Simulation summary

At the the study of adsorption in BEEF-vdW (on RPBE's structures) level, the (10-10) surface of Zr5Al3N in P63/mcm shows a spread of the adsorption energy of H over BEEF-vdW's ensemble of 0.08 eV.

According to the study of adsorption in BEEF-vdW (on RPBE's structures), the (111) MgPdAu6 surface in Fm-3m (slab: large) has a spread of the adsorption energy of H over BEEF-vdW's ensemble of 0.11 eV, a spread of the adsorption energy of CO over BEEF-vdW's ensemble of 0.14 eV and a spread of the adsorption energy of H less that of CO over BEEF-vdW's ensemble of 0.10 eV.

According to the study of adsorption in BEEF-vdW (on RPBE's structures), the (111) WRh7 surface in Fm-3m has a spread of the adsorption energy of H over BEEF-vdW's ensemble of 0.07 eV, a spread of the adsorption energy of CO over BEEF-vdW's ensemble of 0.21 eV and a spread of the adsorption energy of H less that of CO over BEEF-vdW's ensemble of 0.19 eV.

At the the study of adsorption in BEEF-vdW (on RPBE's structures) level, the (010) surface of Pd3Au3Zn2Al4 in Immm (slab: large) shows a spread of the adsorption energy of H over BEEF-vdW's ensemble of 0.12 eV, a spread of the adsorption energy of CO over BEEF-vdW's ensemble of 0.12 eV and a spread of the adsorption energy of H less that of CO over BEEF-vdW's ensemble of 0.07 eV.